DFT results

Within HISS, Cu at the Co position (CuCo) (14-fold site) in orthorhombic Al₅Co₆Ge (Cmmm, #65) (5.56% Cu) is found to have a density of electronic states g(E) within roughly 0.4 eV on either side of the Fermi level of 0.256 states/eV per atom, a spin polarization around the Fermi energy of -14.80 %, a total spin magnetic moment of the cell of 15.72 μB and a maximum site-projected spin moment of 1.337 μB. Within r2SCAN+D3(BJ), a 2D sheet of orthorhombic AlInS₂Se (Cmc2₁, #36) (1 layer) is found to have an E_form of -0.95 eV atom⁻¹. Within r2SCAN meta-GGA, tetragonal Ni₂Co₅Mn₃ (P4mm, #99) (remark: not the ground state) is found to have a density of electronic states g(E) within roughly 0.4 eV on either side of the Fermi level of 0.709 states/eV per atom, a spin polarization around the Fermi energy of -47.12 % and a maximum site-projected spin moment of 3.528 μB. Within DFT (PBEsol), the (101) surface of Y2ScCu3 (P4/mmm) (9.6 Å film) is found to have a WF of 3.53 eV. a (100)-oriented monoclinic HfCs₂Cl₄Br₂ surface (C2/m, #12) (12.7 Å film) was studied in PET-MAD-S 1.6 (machine-learned potential), where its surface formation energy equals 0.12 J/m². Within r2SCAN meta-GGA, the (10-10) surface of BaIrRh2In4 (R-3m) (6.5 Å film) is found to have an avg. NN distance rNN of 2.751 Å, a vertical distance between the film's topmost and bottommost nuclei of 5.775 Å and a shortest interatomic contact of 2.536 Å. Within DFT (PBEsol), trigonal TlSbTeO₆ (P312, #149) (remark: without LO-TO splitting) is found to have a maximum zone-center phonon frequency (no LO-TO splitting) of 645 cm^-1. Within DFT (PBEsol), N at the S position (NS) in tetragonal UPS (P4/nmm, #129) (1 in 8) (remark: doubtful) is found to have a substitution energy of 1.17 eV. BaGe3TeSe3 (Cm) was studied in PET-OMat-S (machine-learned potential), where its E_form equals -0.56 eV atom⁻¹. a (001)-oriented monoclinic MnCuSrTe₃ surface (P2₁/m, #11) (9.0 Å film) was studied in HSE06 hybrid DFT, where its density of electronic states g(E) within roughly 0.2 eV on either side of the Fermi level equals 0.348 states/eV per atom, its spin polarization around the Fermi energy equals 80.17 % and its maximum site-projected spin moment equals 4.522 μB. Cu at the Mg position (CuMg) in hexagonal Ga₃AuPd₂Mg₃ (P6̄2m, #189) (1 in 9) was studied in r2SCAN meta-GGA, where its unit-cell parameter a equals 7.361 Å, its lattice constant c equals 3.158 Å, its average bond length at the dopant site (13 nearest neighbors) equals 2.869 Å and its ΔV/V (per-atom volumes) equals -1.650 %. a (100)-oriented tetragonal CaBaSb surface (P4/nmm, #129) (12.3 Å film) was studied in r2SCAN+D3(BJ)+SOC, where its surface formation energy equals 0.55 J/m². Within TM, tetragonal RuK₂Cl₄Br₂ (I4/mmm, #139) is found to have a density of electronic states g(E) within roughly 0.2 eV on either side of the Fermi level of 0.532 states/eV per atom, a spin polarization around the Fermi energy of -99.99 % and a maximum site-projected spin moment of 1.431 μB. In at the Ge position (InGe) in tetragonal Mg₃Ge₂ (P4₃2₁2, #96) (1 in 16) was studied in r2SCAN-L, where its density of electronic states g(E) within roughly 0.4 eV on either side of the Fermi level equals 0.280 states/eV per atom. A (001) thin film of PtCo (about 7 Å thick, with Ni for the outermost Pt) was studied in r2SCAN meta-GGA, where its WF equals 4.78 eV. orthorhombic GaCeO₃ (Pnma, #62) was studied in r2SCAN meta-GGA, where its net spin moment equals 0.20 Bohr magnetons per atom. A neutral Pd-on-Sc antisite in Sc2PtPd (Fm-3m) (32-atom cell) was studied in HSE06 hybrid DFT, where its density of electronic states g(E) within roughly 0.4 eV on either side of the Fermi level equals 0.464 states/eV per atom. Within TASK, a (010)-oriented monoclinic Cd₂MgO₃ surface (Cc, #9) (15.6 Å film) is found to have a VBM depth below vacuum of 5.43 eV. Within r2SCAN meta-GGA, a neutral Ca self-interstitial (Caᵢ) in monoclinic Ga₄CoCa (P2₁/m, #11) (24-atom cell, from the pure elements) (remark: doubtful) is found to have a formation energy E_f of 1.34 eV. monoclinic Mo₃Si₄Ge₂ (C2, #5) was studied in HSE06 hybrid DFT (remark: doubtful: it includes the strain energy of another functional's geometry), where its energy relative to the composition-weighted average of MoSi₂ and MoGe₂ in their P6222 forms equals 25.26 meV/atom. Within OFR2, a (110)-oriented cubic ZnCoRhTi surface (F4̄3m, #216) (6.2 Å film) is found to have a density of electronic states g(E) within roughly 0.2 eV on either side of the Fermi level of 0.679 states/eV per atom. Within HISS, trigonal Zn₇AuPt₂ (P3m1, #156) is found to have a density of electronic states g(E) within roughly 0.4 eV on either side of the Fermi level of 0.240 states/eV per atom. tetragonal Ru₃WTi₄ (P4/mmm, #123) was studied in PET-MAD-S 1.6 (machine-learned potential) (remark: without LO-TO splitting), where its maximum zone-center phonon frequency (no LO-TO splitting) equals 352 cm^-1. monoclinic Al₄Ga₂P₅Se (Cm, #8) (close pair) was studied in WC (remark: doubtful: it includes the strain energy of another functional's geometry), where its pair binding energy (negative = bound) equals 0.157 eV. A neutral S vacancy (site 4 of 4) in Mg4Pb4S7Se (C2/m) (32-atom cell) was studied in r2SCAN meta-GGA, where its mean outward relaxation of the nearest neighbours around the defect equals 0.046 Å and its maximum change in position of a host atom equals 0.255 Å. Within r2SCAN meta-GGA, Ag at the Mn position (AgMn) in tetragonal AlFe₂Mn (I4/mmm, #139) (1 in 8) (remark: doubtful: the moment doesn't fit the electron count, so bands are partly filled on this k-mesh) is found to have a total spin magnetic moment of the cell of 20.12 μB and a maximum site-projected spin moment of 3.363 μB. Within SG4, a (100)-oriented monoclinic Ga₂PtHf₂ surface (C2/m, #12) (9.0 Å film) (remark: doubtful: it includes the strain energy of another functional's geometry) is found to have a surface formation energy of 2.10 J/m². rhombohedral PdPtCo₃ (R3m, #160) was studied in EAM (force field), where its bulk modulus K equals 195 GPa. a (010)-oriented monoclinic V₃Ti₅C₂N₂ surface (Cm, #8) (10.2 Å film) was studied in DFT (PBEsol), where its density of electronic states g(E) within roughly 0.2 eV on either side of the Fermi level equals 0.712 states/eV per atom and its spin polarization around the Fermi energy equals 1.36 %. Neutral antisite P on the As sublattice (PAs) (site 1 of 2) in orthorhombic Nb₈As₃P₅ (Cmm2, #35) (32-atom cell, from the pure elements) was studied in HSE06 hybrid DFT (remark: doubtful: it includes the strain energy of another functional's geometry), where its formation energy E_f equals -0.64 eV. Within DFT (PBEsol), the (100) surface of D022 VPd3 (I4/mmm) (3.8 Å film) (remark: not the ground state) is found to have a density of electronic states g(E) within roughly 0.2 eV on either side of the Fermi level of 1.186 states/eV per atom, a spin polarization around the Fermi energy of 27.03 % and a maximum site-projected spin moment of 1.177 μB. Within DFT (PBEsol), tetragonal RhMoZrHf (P4mm, #99) is found to have a density of electronic states g(E) within roughly 0.4 eV on either side of the Fermi level of 0.777 states/eV per atom.